| compound | symmetry | theory | remark | B/G ratio | speed of sound (longitudinal) [km/s] | shear sound velocity [km/s] | average acoustic velocity [km/s] | Debye temperature θD [K] | κL,min [W/m-K] |
|---|---|---|---|---|---|---|---|---|---|
| hexagonal MnSn | P63/mmc | DFT (r2SCAN) | metallic, and in good metals electrons carry most of the heat | 2.17 | 3.92 | 2.09 | 2.34 | 253 | 0.60 |
| HfAlGe | Cmcm | DFT (r2SCAN) | metallic, and in good metals electrons carry most of the heat | 1.68 | 4.87 | 2.80 | 3.11 | 356 | 0.86 |